First-principles data

| compound | symmetry | system | method | remark | net spin on all the Hf atoms [electrons] | net spin on all the La atoms [electrons] | net spin on all the O atoms [electrons] | net spin on all the Ta atoms [electrons] | net spin on all the Zr atoms [electrons] |
|---|---|---|---|---|---|---|---|---|---|
| ordered Hf0.5Zr0.5O2 | Pc | Ta atom occupying a Hf lattice site complexed with a La atom occupying a Hf lattice site (TaHf–LaHf), polar orthorhombic phase, alternating Hf/Zr (001) layers, charge state +1, S = 1/2, approximately C1 symmetry | DD-PBE0 on HSE06 geometries | a lower, rearranged state exists | -0.02 | 0.03 | 0.99 | 0.00 | -0.01 |